DFT results

Crystal	Functional	Volume added by the dopant [Å³]	Energy left once the dopant is taken out [eV]	Volume change left once the dopant is taken out, in size [Å³]
Se for Si in the film (site 13, with 6 Ti and 1 Si as neighbours) at a contact of amorphous Ti0.50Si0.50 on Si, sample 8	r²SCAN	3.34	0.00036	0.029
substitutional As at the Ge site with 8 Ti and 1 Si neighbours (site 7) in the amorphous layer of the a-Ti0.62(Si,Ge)0.38/Si0.5Ge0.5 contact (sample 1)	r²SCAN	-0.729	0.00060	0.051
In for Si in plane 3 (site 1, with 4 Si as neighbours) at a contact of amorphous Pt0.50Si0.50 on Si, sample 3	r²SCAN	6.62	0.0028	0.33
Sb for Si in plane 2 (site 3, with 1 Ti and 4 Si as neighbours) at a contact of amorphous Ti0.50Si0.50 on Si, sample 17	r²SCAN	10.8	0.00071	0.11
Si0.5Ge0.5 contacted by amorphous Ti0.50(Si,Ge)0.50 (wide sample 3) with the Si atom at site 3 of plane 5 (first neighbours: 1 Ge, 3 Si) replaced by P	r²SCAN	-0.142	-0.00062	0.25
a-Ti0.50Si0.50/Si contact sample #7 with Si-site S in the film (site #3, neighbors 7 × Ti, 1 × Si)	r²SCAN	0.0302	0.0013	0.15
silicon contacted by amorphous Ti0.33Si0.67 (sample 2) with Ga in place of Si at site 4 of plane 3 (4 neighboring Si atoms)	r²SCAN	-2.25	-9e-05	0.40
substitutional Ga at the Ge site with 4 Ti and 2 Si neighbours (site 3) in the amorphous layer of the a-Ti0.33(Si,Ge)0.67/Si0.5Ge0.5 contact (sample 3)	r²SCAN	0.450	0.00088	0.052
a-Ti0.50Si0.50/Si contact sample #6 with Si-site As in the film (site #10, neighbors 4 × Ti, 4 × Si)	r²SCAN	1.98	0.0016	0.24
Si0.5Ge0.5 contacted by amorphous Ti0.50(Si,Ge)0.50 with antimony substituted for germanium at site 17 of the film (adjacent to 5 Ti, 1 Ge and 3 Si, wide sample 3)	r²SCAN	7.80	0.0012	0.066
C_Si at the a-Ti0.62Si0.38/Si contact (sample 1, plane 2, site 3, neighbours: 1 Ti, 4 Si)	r²SCAN	-12.0	0.00046	0.12
As_Si at the a-Pt0.50Si0.50/Si contact (sample 2, plane 1, site 1, neighbours: 2 Pt, 2 Si)	r²SCAN	5.24	0.0019	0.24
silicon contacted by amorphous Co0.50Si0.50 (sample 2) with Sb in place of Si at site 1 of plane 3 (4 neighboring Si atoms)	r²SCAN	7.93	0.00056	0.43
In for Si in plane 2 (site 4, with 4 Si as neighbours) at a contact of amorphous Ti0.50Si0.50 on Si, sample 24	r²SCAN	6.66	9e-05	0.077
a-Ti0.50Si0.50/Si contact sample #1 with Si-site B in the film (site #5, neighbors 5 × Ti, 3 × Si)	r²SCAN	-6.78	0.00073	0.13